First-principles data

With DFT-r2SCAN, we obtain for Ti3N2 (R-3c) an energy of formation of -1.62 eV per atom. Calculations on α-MgCl2 (No. 166) (spin-unpolarized) with DFT-r2SCAN yield a density of 2.26 g/cm³ and a cohesive energy of 3.60 eV/atom. In the lab, MgCl2 (R-3m) shows a density of 2.316 g/cm³ (293 K) and a cohesive energy of 256.9 kcal/mol. Calculations on a neutral O vacancy (VO) in ilmenite-type NiMnO3 (No. 148) with r²SCAN+U yield a change of the net moment by a vacancy of 2 μB. Calculations on A15 V3Pd with DFT-r2SCAN yield a density of 7.79 g/cm³, an energy above competing phases of 2 meV/atom, a cohesive energy of 4.67 eV/atom and a states at Fermi level of 0.86 per eV per atom.